{"compound": "Li2Ta2SeTe3", "space_group": "P3m1", "method": "HSE06", "volume [Å3/atom]": 21}
{"compound": "Ga5NP4", "space_group": "Imm2", "method": "PBEsol", "remark": "doubtful: the gap is so narrow that the bands may be inverted", "conduction-band effective mass [m0]": 0.09}
{"compound": "MgB2Te4", "space_group": "I4/m", "method": "LDA", "volume [Å3/atom]": 24}
{"compound": "HfTaNb4B8", "space_group": "C2/m", "system": "+0.75% biaxial strain in the (001) plane", "method": "r2SCAN", "DOS near E_F (about ±0.4 eV) [states/eV per atom]": 0.241, "energy relative to the unstrained structure [meV/atom]": 2.441, "average of the two in-plane principal stresses (tension taken as positive) [GPa]": 4.939}
{"compound": "Ta2O5", "space_group": "C2/m", "system": "+2.4% uniaxial strain along [100]", "experiment": "unstrained Ta2O5 (phase not stated): band gap 4.0 eV", "method": "DD-r2SCANH", "theoretical band gap [eV]": 5.8}
{"compound": "Sn2CdO3", "space_group": "P2_1/m", "method": "r2SCAN+rVV10", "density [g/cc]": 6.399, "average nearest-neighbour interatomic distance [Å]": 2.124, "lattice constant b [Å]": 4.102, "lattice parameter c [Å]": 8.323, "average distance from the Cd site to its 4 nearest neighbors [Å]": 2.260}
{"compound": "BaCaMg4P4", "space_group": "Cmmm", "method": "LAK", "theoretical E_g^dir [eV]": 1.622}
{"compound": "SnZnSe2", "system": "two-dimensional crystal", "method": "HSE06@PBE", "remark": "doubtful", "ionization potential (IP) [eV]": 5.8}
{"compound": "InSH", "space_group": "Pm", "method": "r2SCAN+D4", "conduction-band effective mass [m0]": 0.33}
{"compound": "Lu2Pt2In", "space_group": "P4/mbm", "method": "HSE06", "incompressibility [GPa]": 110}
{"compound": "HfNb2MoS8", "space_group": "Imm2", "method": "r2SCAN+D3(BJ)", "volume [Å3/atom]": 20}
{"compound": "CaZn3O4", "space_group": "Cm", "method": "r2SCAN", "remark": "doubtful", "directional harmonic mean hole mass ⟨1/m_h*⟩⁻¹ [m0]": 0.920}
{"compound": "CdHg4S2Se3", "space_group": "Imm2", "method": "PET-OMAD-S (machine-learned potential)", "remark": "without LO-TO splitting", "maximum zone-center phonon frequency (no LO-TO splitting) [cm⁻¹]": 250}
{"compound": "Bi2O2Te", "space_group": "I4/mmm", "method": "r2SCAN", "E_form [eV atom⁻¹]": -1.0}
{"compound": "VS2", "space_group": "R3m", "system": "on the lattice of TaS2", "method": "rev-vdW-DF2", "magnetic moment [μB/atom]": 0.3}
{"compound": "Cd5Se4Te", "space_group": "R3m", "system": "-0.5% biaxial strain in the (11-20) plane", "method": "PET-MAD-S 1.6 (machine-learned potential)", "volume [Å3/atom]": 30}
{"compound": "Ni4SnSb", "space_group": "P4mm", "system": "+1.5% shear strain between [001] and [110]", "method": "HSE06", "DOS near E_F (about ±0.2 eV) [states/eV per atom]": 0.462, "energy relative to the unstrained structure [meV/atom]": -0.377, "tangential stress [GPa]": -0.534}
{"compound": "MgTiIrGa", "space_group": "F-43m", "method": "LDA", "volume [Å3/atom]": 14}
{"compound": "CdMg3Zn4Se8", "space_group": "P3m1", "method": "PET-OMAD-S (machine-learned potential)", "elastic tensor component C44 [GPa]": 14.99, "Poisson's ratio (Hill)": 0.344, "longitudinal wave velocity of the polycrystalline aggregate [km s⁻¹]": 4.138, "transverse elastic wave velocity in the polycrystal [km s⁻¹]": 2.019, "Debye temperature from elastic wave velocities [K]": 232.7}
{"compound": "Y2ZnSb4", "space_group": "P-4m2", "method": "PET-MAD-S 1.6 (machine-learned potential)", "remark": "without LO-TO splitting", "maximum zone-center phonon frequency (no LO-TO splitting) [cm⁻¹]": 185}
{"compound": "IrPdNi5", "space_group": "Imm2", "method": "PET-OMat-S (machine-learned potential)", "E_form [eV atom⁻¹]": 0.1}
{"compound": "AgCu4In3", "space_group": "P3m1", "method": "MACE-MPA-0 (machine-learned potential)", "E_form [eV atom⁻¹]": 0.2}
{"compound": "Mn3ZnSeTe3", "space_group": "P3m1", "method": "PET-OMat-S (machine-learned potential)", "elastic tensor component C44 [GPa]": 10.97, "Poisson's ratio (Hill)": 0.351, "longitudinal wave velocity of the polycrystalline aggregate [km s⁻¹]": 3.419, "transverse elastic wave velocity in the polycrystal [km s⁻¹]": 1.639, "Debye temperature from elastic wave velocities [K]": 176.8}
{"compound": "FeCu2Al4", "space_group": "R3m", "method": "MACE-MPA-0 (machine-learned potential)", "volume [Å3/atom]": 14}
{"compound": "MgLu2B6", "space_group": "P6/mmm", "system": "P6/mmm order with 33% unlike pairs", "method": "r2SCAN+SOC", "remark": "doubtful: it includes the strain energy of another functional's geometry", "total energy minus that of the P6/mmm configuration in which 67% of pairs are unlike [meV/atom]": 7.475}
{"compound": "VTi2Si3C6", "space_group": "P3m1", "method": "r2SCAN", "R(589 nm) [%]": 35.80, "refractive index n (λ = 589 nm)": 3.816, "extinction coefficient k at 589 nm": 0.763, "refractive index n (λ = 193 nm)": 1.788, "extinction coefficient k at 193 nm": 1.817}
{"compound": "CsVS2O8", "space_group": "C2/m", "method": "PET-OMat-S (machine-learned potential)", "incompressibility [GPa]": 32}
{"compound": "ScInAl2O6", "space_group": "P-3m1", "method": "GW (G₀W₀@PBE)", "theoretical band gap [eV]": 4.7}
{"compound": "Cu2CrBr6", "space_group": "R3", "method": "HSE06", "magnetic moment [μB/atom]": 0.2}
{"compound": "CuMoO4", "space_group": "C2/c", "method": "HISS", "theoretical band gap [eV]": 3.4}
{"compound": "Hf2S2SeTe", "space_group": "Pm", "system": "Pm order with 40% unlike pairs", "method": "rVV10", "remark": "doubtful: the gap is so narrow that the bands may be crossed or inverted", "theoretical band gap [eV]": 0.1}
{"compound": "Na2NiCl5", "space_group": "I4mm", "method": "HISS", "remark": "doubtful: it relaxed to a cell whose proportions differ from the given one's by over 8%", "lowest zone-centre optic mode frequency (negative when imaginary) [cm⁻¹]": -66.86}